First-principles data

Within HSE06, Mg8ZnN6 in P63/mcm is found to have a calculated bandgap of 2.20 eV.
monoclinic Lu1 O4 W1 in P2/c was studied in r2SCAN+U+rVV10, where its lowest optical phonon frequency equals 108 1/cm.
Within r2SCANh, cubic zirconium tungstate (ZrW$_2$O$_8$) in P2$_1$3 is found to have a static dielectric constant of 11.1.
Within HSE06, monoclinic Mg2 Ni1 O8 Ta2 in C2/c is found to have a calculated bandgap of 4.92 eV.
sillenite-type Bi$_{12}$AlO$_{20}$ was studied in r²SCAN, where its formation energy from the elements equals -1.40 eV/atom.
Within G₀W₀@r2SCAN, tetragonal Ag1 Ti3 in P4/nmm is found to have an excited-electron lifetime at 2 eV from one-shot GW of 3.29 fs, an inelastic mean free path (IMFP) of 2 eV electrons from G₀W₀ of 0.9 nm, an inelastic mean free path (IMFP) of 5 eV electrons from G₀W₀ of 0.5 nm, a hot-hole lifetime at 2 eV (G0W0) of 2.3 fs and a hole λ$_{inel}$ (2 eV, G₀W₀) of 0.8 nm.
Within r2SCAN0, monoclinic Ba2 Ge3 O8 in P2$_1$/c is found to have a static dielectric constant of 8.6.
Within r²SCAN, trigonal Mn7 Ti5 in P$\bar{3}$m1 (NM calculation) is found to have a compression modulus of 215 GPa.